Formula  Symmetry  Case  Method  Remark  Result
loss of one H atom from adsorbed CHCHCCH to the Ir(100) surface, leaving CHCCHC* and H*  -  -  r2SCAN+rVV10//rev-vdW-DF2  not checked against measurements  reaction energy (each species adsorbed separately) 0.09 eV
non-crystalline In-Zn oxide of metal composition In:Zn = 1:5  -  Zn atom (bonded to 4 O; 2.37 Å from the defect) at interstitial H (charge -1; as a hydroxyl; nearest metals Zn at 2.4 Å, Zn at 2.4 Å, Zn at 2.7 Å, Zn at 2.7 Å and Zn at 3.0 Å)  r²SCAN  not checked against measurements; a learned potential made the glass; it may ionize in a larger cell; metals trap two of the electrons, and in HSE06 such forms are almost never as stable as charge +1; includes a lasting rearrangement of the glass; without the cell's charged background, about 0.2 eV higher per unit of positive charge; with the core hole its sign may differ  initial-state Zn 1s binding-energy shift (relative to its element's mean in the defect-free film) -0.02 eV; initial-state Zn 1s binding-energy shift (relative to the same atom without the defect) -0.10 eV
4H-SiC (P63mc) with Bi on 0.781% of the C sites (3.8×10²⁰ cm⁻³)  -  periodic array of neutral dopants, site beside 4 Si (hexagonal), at the undoped r2SCAN lattice, site symmetry 3m, no spin-orbit coupling  TASK on r2SCAN geometries  not checked against measurements; another form is close in energy, and other methods may prefer it; its carriers are neither clearly free nor bound  shift of the valence band edge on doping (aligned at the host's cores) -0.082 eV; spectral weight kept by the valence band edge 82 %; share of the valence band edge on Bi 1.0 %; spin splitting of the valence band edge (minority minus majority) 0.002 eV
a 4-atom Sn cluster on 4H-SiC(0001), with one H on each top Si atom  -  lowest form found, unreacted with the surface  GGA-PBEsol  the same calculation in r2SCAN+rVV10 missed its lab check; the program warned about an electronic state  binding energy per atom against free atoms (positive if bound) 2.55 eV
aluminum nitride (AlN)  -  complex of interstitial N and a Si-on-Al substitution, charge +1, spin 1/2, about Cs symmetry, nucleus: Al with 5 N at 1.90 to 2.17 Å, 2.17 Å from the atom with the most spin  HSE  -  net spin on the atom (in its Voronoi cell) -0.003 electrons; net s spin on the atom (in its PAW sphere) -0.001 electrons; net p spin on the atom (in its PAW sphere) -0.002 electrons; net d spin on the atom (in its PAW sphere) -0.001 electrons
adsorbate-free Co (0001) facet  -  surface Co atom (bonded to 9 Co, and to C and W of the adsorbate; 0.1 Å above the adsorbate-free surface's top heavy atom; one of 2 alike) beside intact adsorbed W(CO)6, adsorbed at an areal density of 1.19/nm²  r2SCAN+rVV10  at best metastable, as a reacted form is lower  shortest bond length Co-Co 2.44 Å; longest bond length Co-Co 2.51 Å; bond length Co-C (to the adsorbate) 1.83 Å; bond length Co-W (to the adsorbate) 2.72 Å
EtSH adsorbed on Si(111), with one F on each top Si atom  -  not dissociated, surface concentration 0.87E14 cm-2  rev-vdW-DF2//r2SCAN+rVV10  not checked against measurements; an idealized termination  adsorption energy (negative if bound) -0.29 eV
non-crystalline In–Ga–Zn oxide with [In]:[Ga]:[Zn] = 3:2:1  -  O atom (bonded to 2 In and 2 Ga at 1.92 to 2.30 Å), pristine, quenched model 5  HSE06 on r2SCAN geometries  such values missed their lab check; a learned potential made the glass  quadrupole coupling C_Q of ¹⁷O -1.41 MHz
the gas-phase dissociative electron attachment e⁻ + Ni(dmae)2 → Ni(dmae)⁻ + dmae  -  dmae: 2-dimethylaminoethoxo  r2SCAN-D4//ωB97X-D3(BJ)  not checked against measurements; a ground state's spin is unsure  thermochemical threshold energy at 0 K 3.97 eV
zirconium silicate (ZrSiO4)  I41/amd, No. 141  interstitial Cu atom, at the lowest point of the migration energy curve  r²SCAN  the supercell may bias an open shell's anisotropy; not checked against measurements  lowest principal value of the elastic dipole (positive if it expands the crystal) (charge +2, Fermi level at the valence band top) 6.6 eV; middle principal value of the elastic dipole (positive if it expands the crystal) (charge +2, Fermi level at the valence band top) 10.9 eV; highest principal value of the elastic dipole (positive if it expands the crystal) (charge +2, Fermi level at the valence band top) 14.9 eV
homogeneous gas reaction SiCl4 + GeH2 → GeH2ClSiCl3 (bond insertion)  -  -  transition-state theory with Eckart tunneling on r2SCAN-D4//ωB97X-D3(BJ)  the same calculation in ωB97M-V missed its lab check on rates; may be far slower at low pressure  log10 of the rate constant in cm³ molecule⁻¹ s⁻¹ (100 °C, high-pressure limit) -13.1; log10 of the rate constant in cm³ molecule⁻¹ s⁻¹ (200 °C, high-pressure limit) -13.2; log10 of the rate constant in cm³ molecule⁻¹ s⁻¹ (300 °C, high-pressure limit) -13.2; log10 of the rate constant in cm³ molecule⁻¹ s⁻¹ (400 °C, high-pressure limit) -13.2
amorphous HfO2 on amorphous Al2O3  -  O atom (bonded to 1 Al at 1.75 Å and 2 Hf at 2.01 to 2.56 Å; 3.1 Å from the defect's centre; 1.3 Å into the amorphous Al2O3 from the interface) at an O vacancy (charge 0; 0.5 Å into the amorphous Al2O3 from the interface) in a stack  HSE06 ΔSCF  atoms' shifts narrowly missed their lab check; one small model of the interface  core-level O 1s binding-energy shift (relative to the mean line inside the amorphous Al2O3 without the defect) -0.71 eV
one N2 molecule on free-standing monolayer 1H-MoS2 with a vacancy of one Mo and three of its S neighbours (cut from the upper face)  -  physisorbed on the top face, at its minimum  r2SCAN+rVV10  the defect has reconstructed, with an atom moved to another site  height of its centre of mass above the sheet's mid-plane 3.72 Å; lateral distance of its centre of mass from the defect's centre 1.51 Å; acute angle between the molecule's axis and the sheet's normal 24 degrees; Bader charge of the molecule -0.01 e; shortest distance from the molecule's N to the sheet's Mo 3.91 Å; shortest distance from the molecule's N to the sheet's S 3.57 Å
α-cristobalite SiO2(101) with 4.9 single silanols per nm²  -  surface O atom (bonded to Si, and to Zr of the adsorbate; 0.3 Å below the adsorbate-free surface's top heavy atom) beside the adsorbed product of the step O-Zr(NEtMe)3* + NH3 → O-Zr(NH2)(NEtMe)2* + HNEtMe (earlier: Zr(NEtMe)4 binds at O-H and loses NEtMe as HNEtMe), coverage 0.61 per nm²  HSE06 ΔSCF on r2SCAN+rVV10 geometries  its lab check passed, but had no case like this; the product may have lower forms  core-level O 1s binding energy (from the vacuum level of the adsorbate-free surface, calibrated to one measured line) 536.22 eV; core-level O 1s binding-energy shift (relative to the substrate's own line) -1.73 eV
non-crystalline Ga-Zn oxide of metal composition Ga:Zn = 1:1  -  Zn atom (bonded to 4 O and 1 H; to 4 O without the defect; 1.79 Å from the defect) at interstitial H (charge -1; as H on metal; nearest metals Zn at 1.6 Å, Zn at 1.8 Å, Ga at 3.1 Å, Ga at 3.1 Å and Zn at 3.3 Å)  LAK on r2SCAN geometries  such values missed their lab check; a learned potential made the glass; usually not the lowest form at this charge  quadrupole coupling C_Q of ⁶⁷Zn 4.9 MHz
HfZrO4  Pc  Mn on Hf's site, polar orthorhombic phase, Hf and Zr in alternate (001) planes, charge -1, spin 2, about C1 symmetry, nucleus: Zr with 7 O at 2.04 to 2.25 Å, 3.37 Å from the atom with the most spin  DD-PBE0 on HSE06 geometries  -  net spin on the atom (in its Voronoi cell) 0.003 electrons
non-crystalline In-Ga oxide of metal composition In:Ga = 1:5  -  O atom (neighbours Ga at 1.86 Å (which has 4 O), Ga at 1.93 Å (5 O), In at 2.06 Å (5 O); 3.76 Å from the defect) at an O vacancy (charge 0; the missing O was bonded to 3 Ga; nearest metals Ga at 1.5 Å, Ga at 1.6 Å, Ga at 2.3 Å, In at 3.5 Å and Ga at 3.7 Å)  LAK on r2SCAN geometries  such values missed their lab check; a learned potential made the glass  quadrupole coupling C_Q of ¹⁷O 4.63 MHz; field-gradient asymmetry η 0.22
unfunctionalized RuO2(110)  -  ordered monolayer of the sulfonic acid C12H26O3S (R-SO3H → RSO3* + H*, R = dodecyl, H* on a surface anion), 5.1 × 10¹⁴ molecules/cm², 2 per cell  rev-vdW-DF2  r2SCAN+rVV10's magnetism here may be an artefact; not every molecule is bonded to the surface; protons moved, so the layer isn't quite the equation's product; without spin, though the layer may be magnetic  number of gauche bonds in the tails 0 per cell; mean number of bonds to the surface 1 per molecule; mean bond length from the molecule's O to the surface's Ru 2.11 Å
hydrogen transfer from adsorbed SiH3N(C(CH3)(NCH3))(CH3) to the Co/Si-terminated CoSi2(110) surface leaving adsorbed SiH2N(C(CH3)(NCH3))(CH3)  -  -  harmonic transition-state theory on rev-vdW-DF2  this method missed its lab check on barriers; it probably has a faster way to split  log10 of the forward rate constant in s⁻¹ (200 °C) 11.2; log10 of the forward rate constant in s⁻¹ (300 °C) 11.5; log10 of the forward rate constant in s⁻¹ (400 °C) 11.6; log10 of the backward rate constant in s⁻¹ (300 °C, per site at unit coverages) -0.4; log10 of the reaction probability per collision from the gas (300 °C) -0.3
non-crystalline In–Ga–Zn oxide with [In]:[Ga]:[Zn] = 1:2:1  -  O atom (bonded to 3 Ga at 1.82 to 2.08 Å), pristine, quenched model 6  HSE06 on r2SCAN geometries  such values missed their lab check; a learned potential made the glass  quadrupole coupling C_Q of ¹⁷O 5.38 MHz
additional yttrium atom in the amorphous In2O3 matrix  -  charge state q = +3, arithmetic mean over cells  DD-PBE0 on r2SCAN geometries  not checked against measurements; a learned potential made the glass  barrier to migrate 10 Å from its lowest site 3.73 eV
germanium (Ge)  -  Bi–vacancy pair (E center), at the measured lattice, charge -2, spin 1/2, about Cs symmetry, nucleus: Ge with 3 Ge at 2.47 to 2.52 Å, with the most spin, mean of 2 alike  DD-PBE0 on HSE06 geometries  probably depends on the cell's size; sensitive to the k-mesh  net spin on the atom (in its Voronoi cell) 0.129 electrons
clean (100)-oriented TiN surface  -  surface Ti atom (bonded to 5 N, and to S of the adsorbate; 0.4 Å above the adsorbate-free surface's top heavy atom) beside adsorbed atomic S, adsorbed at an areal density of 0.86/nm²  RPBE ΔSCF on r2SCAN+rVV10 geometries  its lab check passed, but had no case like this; its calibration, in a metal, may not carry over; a bond of the surface opens  core-level Ti 2p3/2 binding energy (from the Fermi level, calibrated to one measured line) 455.12 eV
a free-standing (001) film of 6 cation layers cut from antipolar orthorhombic (Pbca) Hf0.5Zr0.5O2  -  indexed on a 10.0 × 5.2 × 5.1 Å cell, Hf and Zr in alternate planes, bare, doped with 1 Si for Hf per 53 Å² cell, dopants in the outermost cation layer  r2SCAN on r2SCAN+rVV10 geometries  not checked against measurements  solution energy (taking up α-cristobalite and giving off monoclinic HfO2) -0.310 eV per Si; change on doping in the vacuum-level step (face near the dopants minus far face) 0.16 eV